| Compound | Case | Theory | Remark | Result |
|---|---|---|---|---|
| amorphous In<sub>2</sub>O<sub>3</sub> (a-In<sub>2</sub>O<sub>3</sub>) | H atom (of a hydroxyl; nearest O at 0.972 and 2.46 Å; its O has In at 2.21 Å (which has 5 O), In at 2.22 Å (5 O), In at 2.28 Å (5 O)) at an O vacancy holding two H (charge +2; as one H on metal and a hydroxyl; the missing O was bonded to 4 In; nearest metals In at 2.1 Å, In at 2.5 Å, In at 2.8 Å, In at 2.9 Å and In at 3.5 Å) | r²SCAN | such values missed their lab check, which had only other elements; a learned potential made the glass | ²H quadrupole coupling constant C_Q 0.283 MHz; quadrupolar asymmetry 0.01 |
| clean CoSi<sub>2</sub>(111) surface with Si–Co–Si trilayer termination | surface Co atom (bonded to 7 Si, and to C of the adsorbate; 1.2 Å below the adsorbate-free surface's top heavy atom) beside intact adsorbed W(CO)6, 0.91 nm⁻² coverage | r2SCAN on r2SCAN+rVV10 geometries | partly dissociated, with a bond stretched by over 18%; at best metastable, as a reacted form is lower | ground-state q<sub>Bader</sub>(Co) -1.05 e; atoms-in-molecules (AIM) charge on Co with the core vacancy present and its charge counted -0.75 e |